1. ZrTa2AgN (P4/nmm), no spin: DFT (r2SCAN) formation energy -0.65 eV atom⁻¹
2. triclinic AgTa2F12 (P-1, #2): r²SCAN+rVV10 formation energy -3.08 eV atom⁻¹
3. triclinic AgMg23W7ReO48 (P1, #1): r²SCANh formation energy -2.61 eV atom⁻¹
4. tetragonal Zr2Ta3 (P4_2/mnm, #136), non-spin-polarized: DFT (r2SCAN) formation energy 0.09 eV atom⁻¹
5. tetragonal Zr2Ir4ZnAl (I4/mmm, #139): DFT (r2SCAN) formation energy -0.84 eV atom⁻¹
6. RbAlTe2 (C2/c): r²SCAN+rVV10 formation energy -0.94 eV atom⁻¹
7. rhombohedral RbVF6 (R-3, #148): DFT (r2SCAN) formation energy -3.12 eV atom⁻¹
8. B5C3N4 (R-3m): DFT (r2SCAN) formation energy -0.85 eV atom⁻¹